Computed values

## ordered Mg0.25Hg0.5Zn0.25Te (P3m1)
mTASK results
hole effective mass (harmonic mean over directions): 0.211 m_0

## In2Ga2AlSb5 (C2221)
DFT (r2SCAN) results
hole effective mass (harmonic mean over directions): 0.077 m_0
ΔE relative to the I-4m2 configuration: -1.984 meV atom⁻¹

## Cu2ZnHfS4 (P-42m)
DFT (PBEsol) results
remark: doubtful
hole effective mass (harmonic mean over directions): 1.136 m_0

## Sc2AlGaN4 (Pm), at 20 GPa
SCAN+rVV10 results
hole effective mass (harmonic mean over directions): 0.443 m_0

## GaB2P3 (Imm2)
DFT (r2SCAN) results
hole effective mass (harmonic mean over directions): 0.272 m_0

## CBrN (I4mm)
HSE06+D3(BJ) results
remark: doubtful
hole effective mass (harmonic mean over directions): 1.524 m_0

## ordered Rb2Zn0.5Cd0.5Si0.5Sn0.5 (Cm)
DFT (r2SCAN) results
hole effective mass (harmonic mean over directions): 1.144 m_0

## ordered Sr0.5Ca0.5PdO3 (Amm2), -1.6% axial strain in the [010] direction
LAK results
hole effective mass (harmonic mean over directions): 2.203 m_0

## hexagonal SrNiO3 (P63/mmc), at 9 GPa
DFT (PBEsol) results
hole effective mass (harmonic mean over directions): 3.081 m_0
median of the optical transition energies: 3.037 eV

## C4H4TlI3N2 (P-1), pressure: 4 GPa
N12 results
remark: doubtful
hole effective mass (harmonic mean over directions): 2.742 m_0

## half-Heusler ThRhSb
r²SCAN+SOC results
remark: doubtful
hole effective mass (harmonic mean over directions): 0.244 m_0

## Ba2SiO2S2 (P21/m)
DFT (r2SCAN) results
remark: doubtful
hole effective mass (harmonic mean over directions): 1.357 m_0

## Ag3NbSeTe3 (R3m)
vdW-DF3-opt2 results
hole effective mass (harmonic mean over directions): 0.401 m_0

## ordered Mg0.25Hg0.25Zn0.5Te (Amm2)
EV93 results
hole effective mass (harmonic mean over directions): 0.204 m_0

## C6H2F4O2 (P21/c), under biaxial strain of +1% in the (010) plane
MS1 results
remark: doubtful
hole effective mass (harmonic mean over directions): 8.180 m_0

## GaVO4 (gallium vanadate) (Cmmm)
DFT (PBEsol) results
hole effective mass (harmonic mean over directions): 1.787 m_0
modulus of rigidity (Hill average): 91.82 GPa
aggregate Young's modulus Y (VRH): 239.1 GPa
Hill-averaged Poisson ratio: 0.302
longitudinal acoustic velocity (polycrystalline average): 7.887 km s⁻¹